{"formula": "orthorhombic Ga2Al2BN5", "sg": "Imm2", "xc": "PET-OMat-S (machine-learned potential)", "shear modulus (Hill average) [GPa]": 110.2, "Young's modulus (Hill average) [GPa]": 280.4, "Poisson's ratio (Hill average)": 0.272, "Vickers hardness (empirical estimate) [GPa]": 16.65}
{"formula": "double perovskite Cs2NaYCl6", "xc": "SevenNet-0 (machine-learned potential)", "shear modulus (Hill average) [GPa]": 8.50, "Young's modulus (Hill average) [GPa]": 22.08, "elastic constant C11 [GPa]": 33.15, "elastic constant C12 [GPa]": 10.94, "elastic constant C44 [GPa]": 7.10, "Poisson's ratio (Hill average)": 0.299}
{"formula": "monoclinic Sr2ZnPBi", "sg": "P21/m", "xc": "N12", "shear modulus (Hill average) [GPa]": 18.61, "Young's modulus (Hill average) [GPa]": 46.88, "Poisson's ratio (Hill average)": 0.260, "longitudinal speed of sound in a polycrystal [km/s]": 3.293, "transverse speed of sound in a polycrystal [km/s]": 1.876, "elastic Debye temperature [K]": 199.4}
{"formula": "hexagonal Nb3Ru3GeSi2", "sg": "P-62m", "xc": "PET-MAD-S 1.6 (machine-learned potential)", "shear modulus (Hill average) [GPa]": 83.58, "Young's modulus (Hill average) [GPa]": 221.2, "elastic constant C11 [GPa]": 358.4, "elastic constant C12 [GPa]": 131.1, "elastic constant C13 [GPa]": 168.4, "elastic constant C33 [GPa]": 244.0}
{"formula": "TiCu5Ag3", "sg": "Imm2", "xc": "PET-OMat-S (machine-learned potential)", "shear modulus (Hill average) [GPa]": 26.36, "Young's modulus (Hill average) [GPa]": 73.39, "highest zone-centre vibration of the computed cell [cm⁻¹]": 236.5, "Poisson's ratio (Hill average)": 0.392, "longitudinal speed of sound in a polycrystal [km/s]": 4.104, "transverse speed of sound in a polycrystal [km/s]": 1.731}
{"formula": "monoclinic Ni2AuCu8", "sg": "C2/m", "xc": "MACE-MPA-0 (machine-learned potential)", "shear modulus (Hill average) [GPa]": 52.93, "Young's modulus (Hill average) [GPa]": 141.5, "Poisson's ratio (Hill average)": 0.336, "longitudinal speed of sound in a polycrystal [km/s]": 4.623, "transverse speed of sound in a polycrystal [km/s]": 2.296, "elastic Debye temperature [K]": 331.7}
{"formula": "Cs2InCrCl6", "sg": "Fm-3m", "xc": "PBEsol", "remark": "not the ground state", "shear modulus (Hill average) [GPa]": 10.89, "Young's modulus (Hill average) [GPa]": 28.28, "elastic constant C11 [GPa]": 51.03, "elastic constant C12 [GPa]": 9.50, "elastic constant C44 [GPa]": 6.85, "largest spin moment on one atom [μB]": 2.782}
{"formula": "Cr8Sn", "sg": "I4/mmm", "xc": "PET-OMat-S (machine-learned potential)", "shear modulus (Hill average) [GPa]": 95.07, "Young's modulus (Hill average) [GPa]": 229.9, "elastic constant C11 [GPa]": 230.8, "elastic constant C12 [GPa]": 95.87, "elastic constant C13 [GPa]": 59.93, "elastic constant C33 [GPa]": 292.4}
{"formula": "orthorhombic MnFe3Co2Ni4", "sg": "Pmm2", "xc": "SevenNet-0 (machine-learned potential)", "shear modulus (Hill average) [GPa]": 62.85, "Young's modulus (Hill average) [GPa]": 166.3, "highest zone-centre vibration of the computed cell [cm⁻¹]": 285.8, "energy of mixing from MnFe5Ni4 and MnCo5Ni4 in the Pmmm structure [meV/atom]": 1.613, "Poisson's ratio (Hill average)": 0.323, "longitudinal speed of sound in a polycrystal [km/s]": 5.230}
{"formula": "tetragonal RbAuS2", "sg": "P4/mbm", "xc": "PET-MAD-S 1.6 (machine-learned potential)", "shear modulus (Hill average) [GPa]": 15.29, "Young's modulus (Hill average) [GPa]": 39.05, "elastic constant C11 [GPa]": 41.42, "elastic constant C12 [GPa]": 14.45, "elastic constant C13 [GPa]": 13.18, "elastic constant C33 [GPa]": 124.8}
{"formula": "rhombohedral Cd3Zn5Se4Te4", "sg": "R3m", "xc": "MACE-MPA-0+D3(BJ) (machine-learned potential)", "shear modulus (Hill average) [GPa]": 15.68, "Young's modulus (Hill average) [GPa]": 42.43, "elastic constant C11 [GPa]": 73.02, "elastic constant C12 [GPa]": 35.95, "elastic constant C13 [GPa]": 31.81, "elastic constant C33 [GPa]": 88.99}
{"formula": "tetragonal Nb8Ru", "sg": "I4/mmm", "xc": "PET-OMat-S (machine-learned potential)", "shear modulus (Hill average) [GPa]": 37.85, "Young's modulus (Hill average) [GPa]": 106.4, "elastic constant C11 [GPa]": 277.8, "elastic constant C12 [GPa]": 139.8, "elastic constant C13 [GPa]": 142.6, "elastic constant C33 [GPa]": 277.4}